First-principles data

| formula | symmetry | case | method | remark | surface formation energy [J/m2] |
|---|---|---|---|---|---|
| CO2 | R-3c | (01-12) surface | r²SCAN | - | 0.05 |
| rocksalt CrN(211) slab | - | - | r²SCAN | may be polar | 3.11 |
| CuMn2O6(10-12) slab | P-31m, #162 | - | r2SCAN+U+rVV10 | - | 1.09 |
| sulvanite-type Cu3VTe4 | P-43m | (111) surface | r2SCAN+rVV10 | may be polar | 0.69 |
| Pd8AgAu2(51-1) slab | C2/m, #12 | - | r²SCAN | - | 1.36 |
| Ba3Sb2O6(001) slab | P-1, #2 | - | r²SCAN | - | 0.15 |
| KZnAs | P63/mmc | (11-24) surface | r2SCAN+rVV10 | - | 0.59 |
| Fe2Co2Al(116) slab | I4/mmm, #139 | - | r²SCAN | - | 2.62 |